Computed values

With harmonic transition-state theory on r²SCAN+rVV10//rev-vdW-DF2, we obtain for NBN* → BN* + N* on Ru(10-15) (remark: the same calculation in rev-vdW-DF2 missed its lab check on barriers; the barrier may be too low, as DFT didn't follow the whole path) a log10 of the forward rate constant in s⁻¹ at 200 °C of 0.6, a log10 of the forward rate constant in s⁻¹ at 300 °C of 2.7, a log10 of the forward rate constant in s⁻¹ at 400 °C of 4.2 and a log10 of the reverse rate coefficient in s⁻¹ per surface site at 300 °C, for unit coverages of the reacting species of -3.5. Calculations on the gas-phase reaction NbCl5(C2H4) → NbCl5 + C2H4 with PBE0-D3(BJ) yield a Nb-C bond distance to the departing ligand in the reactant complex of 2.977 Å, a total Wiberg-Mayer bond order to the dissociating ligand of 0.21, a Q_Bader(L), L = leaving ligand, reactant geometry of 0.08 e and a D_e (frozen fragment geometries) of 56 kJ mol⁻¹. Calculations on the band of the antisymmetric Si-N stretch of NH bonded to two Si (one mode per cell) at the reacting site after the step N-H* + SiMe3Cl → N-SiMe3* + HCl on β-Si3N4(0001) with 6.0 NH2/nm² and 6.0 NH/nm² (cell area 1.5 nm²) with r²SCAN+rVV10 (remark: such values missed their lab check in r2SCAN+rVV10; the product may have lower forms) yield a harmonic wavenumber of 998 cm^-1. With CCSD(T)//ωB97X-D3(BJ), we obtain for the gas-phase dissociation isoprene → CH3C(CH2)CHCH + H (parent molecule: 2-methyl-1,3-butadiene) (remark: not checked against measurements) a D_0 of 4.73 eV. With ωB97M-V//PBE0-D3(BJ), we obtain for the gas-phase reaction Ti(N(CH3)2)2Cl2 → Ti(N(CH3)2)2Cl + Cl (remark: not checked against measurements) a ΔH_rxn at 298 K of 425.8 kJ mol⁻¹. With ωB97M-V/C-PCM//B3LYP-D4, we obtain for the aq. reaction forming TiF(OH)2(OOH) plus Ti(OH)4 from H2O2 plus Ti(OH)3(OTiF(OH)2) (pure water as a continuum only, non-dissociated solutes at 1 mol/L) (remark: checked against only a few measurements) a ΔG of reaction (25 °C) of 2.5 kJ mol⁻¹. With rev-vdW-DF2, we obtain for TiBr4 adsorbed on the Al-terminated Al3Ti(110) surface (remark: this method missed its lab check on binding energies; the program warned about an electronic state) a Gibbs adsorption energy within the harmonic approximation at 200 °C and 10 Pa of -0.94 eV, a Gibbs adsorption energy within the harmonic approximation at 300 °C and 10 Pa of -0.67 eV and a Gibbs adsorption energy within the harmonic approximation at 400 °C and 10 Pa of -0.40 eV. With PBEsol ΔSCF on r²SCAN+rVV10 geometries, we obtain for a surface Si atom (bonded to 2 Si and 4 Ti, and to Ga of the adsorbate; 0.1 Å below the adsorbate-free surface's top heavy atom) beside intact adsorbed GaMe3 on clean C54-TiSi2(001) slab (0.64 nm⁻² coverage) (remark: its lab check passed, but had no case like this; the thin slab distorts; the surface is metastable, as it has a lower form; at best metastable, as a reacted form is lower) a BE(Si 2p3/2) relative to the Fermi edge with single-line experimental calibration of 99.15 eV and a Si 2p3/2 core-level shift with respect to the substrate line of -0.01 eV.